Formula & Space group & System & measured & Functional & Remark & Result \\
\hline
Rb2CdSbH & P21/m & (010) surface, 9.4 Å film & - & r2SCAN+SOC & doubtful: it includes the strain energy of another functional's geometry & surface energy 0.3 J/m2 \\
Mg₃Ag₃Sn & P6₃/m, hexagonal & neutral vacant Mg site (Va_Mg), 28-atom supercell, elemental reference states & - & MACE-MPA-0 (machine-learned potential) & - & defect formation energy 0.7 eV \\
Fe₅NiIr₅Ga & P1, triclinic & - & - & DFT-PBEsol & not the ground state & density 15.12 g/cm³; mean distance to the nearest neighbour 2.534 Å; lattice constant a 4.443 Å; lattice constant b 5.317 Å; lattice constant c 6.897 Å; mean distance from Ni to its 12 nearest neighbours 2.586 Å \\
YSc₂GaN₄ & Pm, monoclinic & neutral antisite Y on the Ga sublattice (Y_Ga), 32 atoms/cell & - & DFT (r2SCAN) & - & computed widest gap near the Fermi level 2.250 eV; computed gap between filled and empty levels 2.250 eV \\
K₂SrCr₂O₈ & R3̄m, rhombohedral & neutral vacant Cr site (Va_Cr), 26 atoms/cell & - & r2SCAN+rVV10 & doubtful: the cell's symmetry or starting geometry may have kept it from a lower structure & computed widest gap near the Fermi level 2.188 eV; computed gap between filled and empty levels 2.188 eV \\
RhCu₅ & Cmmm, orthorhombic & (1 0 0) slab, 7.3-Å-thick slab & - & DFT (r2SCAN) & doubtful & density of states within about 0.2 eV of the Fermi level 0.565 states/eV per atom \\
Mg3Ge2 & P43212 & (100) surface, 10.6 Å film & - & TM & - & density of states within about 0.2 eV of the Fermi level 0.297 states/eV per atom \\
MnNiS₄ & C2/m, monoclinic & - & - & rVV10 & - & net moment 0.4 μB/atom \\
barium fluosilicate & R3̄m, rhombohedral & - & formation enthalpy -705.6 kcal/mol (298 K) & DFT (r2SCAN) & - & energy of formation -3.8 eV/atom \\
Ga4SeS3 & C2/m & - & - & PET-OMat-S+D3(BJ) (machine-learned potential) & - & shear modulus (Hill average) 20.55 GPa; Young's modulus (Hill average) 51.33 GPa; Poisson's ratio (Hill average) 0.249 \\
FeIrO₄ & I4₁md, tetragonal & neutral vacant Ir site (Va_Ir), 24-atom supercell, elemental reference states & - & mBEEF & doubtful: it includes the strain energy of another functional's geometry & defect formation energy 4.8 eV \\
HfTa₂SnSe₈ & P2/m, monoclinic & freestanding sheet, thickness of 2 layers & - & rVV10 & - & density of states within about 0.2 eV of the Fermi level 0.206 states/eV per atom \\